Computed values

H interstitial in low-density amorphous InGaZnO4 (5.53 g/cm³) (168-atom sample no. 2, Fermi level at the conduction band minimum, against ½H2) was studied in r2SCAN (remark: a learned potential made the glass; the activation energy is too high, to judge by measurements), where its E_form,min + E_mig (long-range), charge +1 equals 0.12 eV.
interstitial H in amorphous In-Ga-Zn oxide (In:Ga:Zn = 2:1:3) (162-atom sample no. 1, Fermi level at the conduction band minimum, against ½H2) was studied in HISS (remark: a learned potential made the glass; the activation energy is too high, to judge by measurements), where its E_form,min + E_mig (long-range), charge +1 equals 0.35 eV.
Within HSE06 (relaxed in HSE06), interstitial H in amorphous In-Hf-Zn oxide (In:Hf:Zn = 3:1:2) (145-atom sample no. 4, Fermi level at the conduction band minimum, against ½H2) (remark: a learned potential made the glass; the activation energy is too high, to judge by measurements on In-Ga-Zn oxides) is found to have an E_form,min + E_mig (long-range), charge +1 of 0.52 eV.
a-In-Ga-O (In:Ga = 1:1) containing an H_i defect (180-atom sample no. 4, Fermi level at the conduction band minimum, against ½H2) was studied in DD-PBE0 (remark: a learned potential made the glass; the activation energy is too high, to judge by measurements), where its E_form,min + E_mig (long-range), charge +1 equals 0.63 eV.
Within DD-PBE0, interstitial H in amorphous In-W-Zn oxide (In:W:Zn = 3:1:2) (155-atom sample no. 3, Fermi level at the conduction band minimum, against ½H2) (remark: a learned potential made the glass; the activation energy is too high, to judge by measurements on In-Ga-Zn oxides) is found to have an E_form,min + E_mig (long-range), charge +1 of 0.88 eV.
a-Ga-Zn-O (Ga:Zn = 1:1) containing an H_i defect (162-atom sample no. 5, Fermi level at the conduction band minimum, against ½H2) was studied in HSE06 (remark: a learned potential made the glass; the activation energy is too high, to judge by measurements), where its E_form,min + E_mig (long-range), charge +1 equals 0.71 eV.